DFT results

When TiSi2-type TiGe$_2$ is calculated with DFT (r2SCAN), the theoretical density is 6.75 g/cm³, the signed distance to the hull of all other phases (positive above) is 48 meV atom⁻¹, the cohesive energy of the solid is 4.53 eV atom⁻¹ and the N(E$_F$) is 0.33 per eV per atom. In experiments on it, the density is 6.69 g/cm³ (TiSi2 type, X-ray). When chalcopyrite BeSiAs$_2$ is calculated with DFT (r2SCAN), the theoretical density is 4.09 g/cm³, the signed distance to the hull of all other phases (positive above) is -116 meV atom⁻¹ and the cohesive energy of the solid is 3.84 eV atom⁻¹. We ran r²SCAN+rVV10 on beta-PtO$_2$ and found that its theoretical density is 11.84 g/cm³, its signed distance to the hull of all other phases (positive above) is -194 meV atom⁻¹ and its cohesive energy of the solid is 4.61 eV atom⁻¹. When PtO2 (P-3m1) is measured, the density is 10.2 g/cm³. When Ag$_8$Cu$_8$Hg$_8$MnGe$_7$S$_{32}$ [No. 82] is calculated with DFT (r2SCAN), the theoretical density is 5.53 g/cm³, the signed distance to the hull of all other phases (positive above) is 23 meV atom⁻¹, the cohesive energy of the solid is 3.19 eV atom⁻¹ and the N(E$_F$) is 0.14 per eV per atom.